Computed values

Zr4PtCu, (100)-oriented film, thickness of about 10 Å, with substitution of the outermost Zr by Hf | MS-B86bl | vacuum work function: 3.3 eV
LuCuIn (space group P-62m, no. 189), (10-10) face, 12.6 Å thick film | HSE06 | vacuum work function: 3.6 eV
WSe2, antimony-for-tungsten substitution in a sheet, on 1 of 12 sublattice sites | r2SCAN | vacuum work function: 5.1 eV
LaGa2Al4 (space group Cmmm, no. 65), (100) face, 8.5 Å thick film | LDA | vacuum work function: 4.1 eV
Zr2Co2Sn (space group Cmmm, no. 65), (110) face, 7.4 Å thick film | r2SCAN | vacuum work function: 3.5 eV
Ca2RhAl3 (space group P6_3/mmc, no. 194), (10-10) face, 4.8 Å thick film | PBEsol | vacuum work function: 3.0 eV
SrLa4Ag5, (110) film, about 8 Å thick, with Au for the outermost Ag | PBEsol | vacuum work function: 2.9 eV
VHfTaC3 (space group I4mm, no. 107), (110) face, 8.8 Å thick film | HSE06 | vacuum work function: 3.5 eV
Au3Ag7 (space group C2/m), (001) surface, 14.3 Å film | PBEsol | vacuum work function: 4.6 eV
SrFeO2Cl (space group C2/m), (110) surface, 10.8 Å film | LDA (remark: not the ground state) | vacuum work function: 4.0 eV
PtAu4Ag (space group Cmc2_1, no. 36), (110) face, 8.4 Å thick film | LDA | vacuum work function: 5.4 eV
Pt2NiCuAl6 (space group P3m1), (11-20) surface, 4.1 Å film | HSE06 | vacuum work function: 4.7 eV
VWMoGe6 (space group Fmm2), (100) surface, 7.0 Å film | r2SCAN+rVV10 | vacuum work function: 4.3 eV
Ba2Mg6In (space group C2/m), (100) surface, 5.3 Å film | PBEsol | vacuum work function: 2.8 eV
Ti2Te3 (space group C2/m, no. 12), (010) face, 7.5 Å thick film | PBEsol | vacuum work function: 4.4 eV
NbRu3 (space group P6_3/mmc, no. 194), (0001) face, 6.5 Å thick film | HSEsol (remark: doubtful: the k-mesh, or the interpolation on it, may be too coarse) | vacuum work function: 4.6 eV